monoclinic HfO2, N-Nb pair (N(i)–Nb(Hf)), charge -1, spin 1/2, about C1 symmetry, nucleus: Nb with 7 O at 2.00 to 2.33 Å and 1 N at 2.10 Å, part of the defect and with the most spin
functional: PBEsol on HSE06 geometries
remark: this charge is never the stable one
Voronoi spin population of the atom: 0.710 electrons

4H-SiC, vanadium dopant on a Si site neighboring a F dopant on a C site, 4H polytype, charge +3, spin 1/2, on the quasi-cubic site of C and the quasi-cubic site of Si, about C1 symmetry, nucleus: C with 3 Si at 1.86 to 1.89 Å and 1 V at 1.91 Å, 1.91 Å from the atom with the most spin
functional: r2SCAN on HSE06 geometries
Voronoi spin population of the atom: -0.010 electrons